First-principles data

SrCaTi2O6 (space group Imm2, no. 44) by HSE06 hybrid DFT (remark: without LO-TO splitting) → highest optical phonon frequency at Γ 850 1/cm
InAl4NAs4 (space group R3m, no. 160), in the InGa4NAs4 lattice by r2SCAN meta-GGA (remark: without LO-TO splitting) → highest optical phonon frequency at Γ 701 1/cm
LiMgPtP (space group F-43m) by HSE06 hybrid DFT (remark: without LO-TO splitting) → highest optical phonon frequency at Γ 361 1/cm
HfRu2P2 (space group I4/mmm) by HSE06 hybrid DFT (remark: without LO-TO splitting) → highest optical phonon frequency at Γ 558 1/cm
TiMo2Ru (space group I4/mmm, no. 139) by DFT (PBEsol) (remark: without LO-TO splitting) → highest optical phonon frequency at Γ 301 1/cm
CsKAuAs (space group P21/m, no. 11), at a pressure of 2 GPa by DFT (PBEsol) (remark: without LO-TO splitting) → highest optical phonon frequency at Γ 222 1/cm
L12 TiRh3, +3% axial strain in the [111] direction by BEEF-vdW (remark: without LO-TO splitting) → highest optical phonon frequency at Γ 224 1/cm
CoIr7 (space group Fm-3m, no. 225) by r2SCAN meta-GGA (remark: without LO-TO splitting) → highest optical phonon frequency at Γ 208 1/cm
RbH2I (space group Pmmn, no. 59) by rVV10 (remark: without LO-TO splitting) → highest optical phonon frequency at Γ 4204 1/cm
SnSSe (space group Cc, no. 9) by r2SCAN meta-GGA (remark: without LO-TO splitting) → highest optical phonon frequency at Γ 347 1/cm
CrB-type molybdenum monoboride, (001)-plane biaxial strain: +1.6% by r2SCAN meta-GGA (remark: without LO-TO splitting) → highest optical phonon frequency at Γ 713 1/cm
LiZrIrSn (space group F-43m) by DFT (PBEsol) (remark: without LO-TO splitting) → highest optical phonon frequency at Γ 385 1/cm
YZrFeAl3 (space group R3m) by DFT (PBEsol) (remark: without LO-TO splitting) → highest optical phonon frequency at Γ 422 1/cm
Zr3RuZn2 (space group P4/mmm) by PET-OMat-S (machine-learned potential) (remark: without LO-TO splitting) → highest optical phonon frequency at Γ 215 1/cm
TiCo4Ge3 (space group I4/mmm, no. 139) by PET-OMat-S (machine-learned potential) (remark: without LO-TO splitting) → highest optical phonon frequency at Γ 270 1/cm
HfTiAu2 (space group P4mm, no. 99) by DFT (PBEsol) (remark: without LO-TO splitting) → highest optical phonon frequency at Γ 254 1/cm
MgCd2Zn3Se6 (space group P3m1) by MACE-MPA-0 (machine-learned potential) (remark: without LO-TO splitting) → highest optical phonon frequency at Γ 298 1/cm
strontium hexafluorotitanate (space group Fm-3m, no. 225) by DFT (PBEsol) (remark: without LO-TO splitting) → highest optical phonon frequency at Γ 634 1/cm
TiNb2Al2 (space group P4/mbm, no. 127) by DFT (PBEsol) (remark: without LO-TO splitting) → highest optical phonon frequency at Γ 470 1/cm
TaVPt6 (space group Cmmm), +0.8% biaxial strain in the (001) plane by r2SCAN meta-GGA (remark: without LO-TO splitting) → highest optical phonon frequency at Γ 190 1/cm
Cu2SnBr6 (space group R-3, no. 148) by PET-MAD-S 1.6+D3(BJ) (machine-learned potential) (remark: without LO-TO splitting) → highest optical phonon frequency at Γ 207 1/cm
Mg2ScSn (space group P4/mmm, no. 123), at a pressure of 2 GPa by PET-OMAD-S (machine-learned potential) (remark: without LO-TO splitting) → highest optical phonon frequency at Γ 277 1/cm
VRhZn (space group P4/nmm), -3% biaxial strain in the (001) plane, other dimensions held by PET-OMAD-S (machine-learned potential) (remark: without LO-TO splitting) → highest optical phonon frequency at Γ 343 1/cm
WPt5 (space group P-62m, no. 189), at a pressure of 1.5 GPa by DFT (PBEsol) (remark: without LO-TO splitting) → highest optical phonon frequency at Γ 191 1/cm
Cd4S2SeTe (space group Amm2, no. 38) by Stillinger-Weber (force field) (remark: without LO-TO splitting) → highest optical phonon frequency at Γ 364 1/cm
iron monoboride (space group P-6m2, no. 187), (11-20)-plane biaxial strain: +1.5% by DFT (PBEsol) (remark: without LO-TO splitting) → highest optical phonon frequency at Γ 630 1/cm
Ga2SbBi (space group I-42d, no. 122) by DFT (PBEsol) (remark: without LO-TO splitting) → highest optical phonon frequency at Γ 209 1/cm
L12 FePd3 (space group Pm-3m, no. 221) by EAM (force field) (remark: without LO-TO splitting) → highest optical phonon frequency at Γ 227 1/cm
In2Al2P3As (space group R3m, no. 160), (0001)-plane biaxial strain: +1.5% by DFT (PBEsol) (remark: without LO-TO splitting) → highest optical phonon frequency at Γ 428 1/cm
lanthanum silver oxysulfide (space group Cmme, no. 67) by r2SCAN meta-GGA (remark: without LO-TO splitting) → highest optical phonon frequency at Γ 466 1/cm
VSi2 (space group Fddd), -0.5% biaxial strain in the (100) plane by HSE06 hybrid DFT (remark: without LO-TO splitting) → highest optical phonon frequency at Γ 515 1/cm
NbTi2SiC4 (space group P3m1, no. 156) by DFT (PBEsol) (remark: without LO-TO splitting) → highest optical phonon frequency at Γ 698 1/cm